{"compound": "orthorhombic Sc₃MnC₃", "space_group": "Cmcm, no. 63", "system": "partner: Cu(111), face: (0 1 0)", "method": "a learned potential, on a structure that it relaxed and DFT didn't", "ML force field W_adh for the interface with Cu(111) (MLFF-optimised structure, not re-optimised by DFT) [J/m²]": 2.24, "MLIP wetting ratio with Cu(111) (MLIP-relaxed structure, no DFT relaxation)": 0.627, "interfacial energy γ_int against Cu(111) computed and optimized with a machine learning interatomic potential without DFT optimization [J/m²]": 1.19}